DFT results

r²SCAN+rVV10 predicts that CoB (space group Pnma) (-3% biaxial strain in the (010) plane) has a density of states within about 0.2 eV of the Fermi level of 0.143 states/eV per atom, an energy relative to the unstrained cell of 24.55 meV/atom and a mean in-plane stress, positive in tension of -18.32 GPa.
r2SCAN gives Zr2Ru (space group P-3m1, No. 164) a density of states within about 0.2 eV of the Fermi level of 1.136 states/eV per atom.
GAM gives RbPN2 (space group Fd-3m, No. 227) a shear modulus (Hill average) of 120.0 GPa, a Young's modulus (Hill average) of 293.6 GPa, an elastic constant C11 of 276.4 GPa, an elastic constant C12 of 127.2 GPa and an elastic constant C44 of 165.1 GPa.
PET-OMat-S (machine-learned potential) predicts that Y2ZnFe3 (space group R-3m, No. 166) has an elastic constant C44 of 24.66 GPa, a Poisson's ratio (Hill average) of 0.301, a longitudinal speed of sound in a polycrystal of 4.172 km/s, a transverse speed of sound in a polycrystal of 2.227 km/s and an elastic Debye temperature of 291.7 K.
TASK predicts that Cs2Pb2BrCl5 (space group Cm, No. 8) has a theoretical band gap of 4.72 eV.
LDA predicts that CsRb2I3 (space group P-3m1, No. 164) has an elastic constant C13 of 16.26 GPa, an elastic constant C33 of 21.48 GPa, an elastic constant C44 of 14.72 GPa, a Poisson's ratio (Hill average) of 0.324, a longitudinal speed of sound in a polycrystal of 2.599 km/s and a transverse speed of sound in a polycrystal of 1.327 km/s.
SevenNet-l3i5 (machine-learned potential) predicts that Mg2SnGeO6 (space group R3, No. 146) has a formation energy of -2.09 eV per atom.
MS-PBEl gives Ti2RhPtAl2 (space group P-6m2, No. 187) a volume of 15.0 Å³ per atom.
LDA gives Ti4O2PSe (space group P-6m2, No. 187) a density of states within about 0.2 eV of the Fermi level of 0.659 states/eV per atom.
r2SCAN predicts that WMoSiGe3 (space group Cm, No. 8) (ε_[100] = +0.5%, uniaxial) has a volume of 14.7 Å³ per atom.
PET-OMat-S (machine-learned potential) gives InGaB2Sb4 (space group Amm2, No. 38) a highest zone-centre vibration of the computed cell of 482.5 cm⁻¹.
r2SCAN predicts that PtAu2 (space group P-3m1) (remark: without LO-TO splitting) has a highest zone-center phonon frequency of 144 cm⁻¹.
PBEsol+SOC gives In2Al2N3As (space group R3m, No. 160) a volume of 15.3 Å³ per atom.
HSE06 predicts that beta-cristobalite SiO2 (space group I-42d, No. 122) has a lowest optical phonon at the zone centre (negative if imaginary) of 119.8 cm⁻¹.
Tersoff (force field) predicts that 27R-SiC (ε_[0001] = +2%, uniaxial) has an energy relative to the unstrained cell of 6.688 meV/atom and a uniaxial stress, positive in tension of 10.26 GPa.
r2SCAN predicts that LuTaS4 (space group C2/c, No. 15) (ε_[001] = +1.5%, uniaxial) has an energy relative to the unstrained cell of 1.976 meV/atom and a uniaxial stress, positive in tension of 2.017 GPa.
PBEsol predicts that KRb3SeTe (space group R3m, No. 160) has a mean electron effective mass of 0.30 electron masses.
rMS-RPBEl gives Ga3PAs2 (space group Imm2, No. 44) a volume of 22.4 Å³ per atom.
r2SCAN gives Ag2ZnGeSeS3 (space group Cm, No. 8) a mean distance from S to its 4 nearest neighbours of 2.417 Å and a mean distance from Se to its 4 nearest neighbours of 2.554 Å.
r2SCAN gives BeMg4Se3Te2 (space group Imm2, No. 44) a formation energy of -1.13 eV per atom.
r2SCAN predicts that TiNbCu6 (space group P4/mmm, No. 123) has a formation energy of 0.01 eV per atom.
EAM (force field) gives Ti3Al5 (space group Fmm2, No. 42) (remark: doubtful: it relaxed to a cell whose proportions differ from the given one's by over 8%) a volume of 17.3 Å³ per atom.
r2SCAN predicts that Cu6SnWSe4S4 (space group Imm2, No. 44) has a mean electron effective mass of 0.15 electron masses.
PET-OMat-S+D3(BJ) (machine-learned potential) gives MoSTe (space group Cm, No. 8) (ε_[010] = +1.5%, uniaxial) (remark: without LO-TO splitting) a highest zone-center phonon frequency of 415 cm⁻¹.